Y$_3$Se$_4$ (No. 12) | r2SCAN+rVV10 | formation energy -2.14 eV per atom
SmPd₂Al₃ (P6/mmm) | DFT-r2SCAN | formation energy -0.90 eV per atom
CaRhCu (No. 62) | DFT-r2SCAN | formation energy -0.17 eV per atom
molybdenum borocarbide (No. 63) | DFT-r2SCAN | formation energy -0.28 eV per atom
Sm$_3$NiSi$_2$ (No. 62) | DFT-r2SCAN | formation energy -0.76 eV per atom
thorium germanate (No. 141) | DFT-r2SCAN | formation energy -3.01 eV per atom
Sb$_4$O$_5$I$_2$ (No. 14) | r2SCAN+rVV10 | formation energy -1.20 eV per atom
Nb4NiBi2 (I4/mcm) | revTPSS | formation energy -0.10 eV per atom
Cu$_2$CdSnTeSe$_3$ (No. 8) | DFT-r2SCAN | formation energy -0.40 eV per atom
β-silver molybdate | DFT-HSE06 | formation energy -1.18 eV per atom [lab value: formation enthalpy -840.6 kJ/mol (298.15 K)]
monoclinic wolframite-type copper tungstate | r2SCAN+U | formation energy -1.73 eV per atom [lab value: CuWO4 (P-1): formation enthalpy -1105 kJ/mol, or -1.9088 eV/atom (298 K)]
Hg2CdSe3 (Cc) | DFT-HSE06 | formation energy -0.46 eV per atom
M'-lutetium tantalate (No. 13) | r2SCAN+U | formation energy -3.62 eV per atom
RbNa$_2$NbO$_4$ (No. 121) | DFT-r2SCAN | formation energy -2.40 eV per atom
BaSrZr$_2$O$_6$ (No. 107) | r2SCAN+rVV10 | formation energy -3.63 eV per atom
La3TbO6 (R-3) | DFT-r2SCAN | formation energy -3.72 eV per atom